Simulation summary

crystal  symmetry  system  functional  mean distance to the nearest neighbour [Å]  mean distance from the V site to its 6 nearest neighbours [Å]
TaVO4  Cmmm  on the lattice of TaNbO4  DFT-PBE  2.018  2.069